Simulation summary

GaN(0001) with Cl at three quarters of a monolayer relative to the top Ga layer, top Ga atom (originally bonded to 3 N and 2 Cl) carrying 1 NH2 (the surface has 1 Cl fewer), 1.05 nm² cell by r2SCAN+rVV10 (remark: the polar slab has an unscreened field) → net Bader charge on the Ga atom 1.69 e, total Bader charge of the ligands -0.47 e, distance the Ga atom is displaced outwards -0.04 Å, shortest Ga-surface bond distance, d<sub>min</sub> 1.95 Å, number of bonds anchoring the gallium atom to the surface that remain 3